Simulation summary

amorphous InGaZnO4 with a low mass density of 5.53 g cm⁻³, In atom (bonded to 5 O at 2.09 to 2.15 Å), melt-quench model no. 3, without defects by r2SCAN with semicore states (remark: such values missed their lab check, which had only other elements; a learned potential made the glass) -> ¹¹⁵In C_Q 390 MHz